hydroxylated m-ZrO$_{2}$($\bar{1}$11) with 4.5 bridging OH/nm², inhibitor layer of butanethiol (bound by BuSH + OH* → C4H9S* + H2O), surface cell area 1.33 nm² by ωB97M-V//r²SCAN+rVV10 (remark: r2SCAN+rVV10 missed its lab check on layers' densities and losses) -> areal density at saturation (limit: no sites left, or further molecules bound more than 0.6 eV less strongly than the first) 3.8 molecules per nm²
isolated neutral Be–Cr atom pair, zero of energy at infinitely separated atoms, lowest electronic state obtained by scalar-relativistic Hartree-Fock (remark: not checked against measurements) -> pair interaction energy at an interatomic distance of 2.2 Å 0.338 eV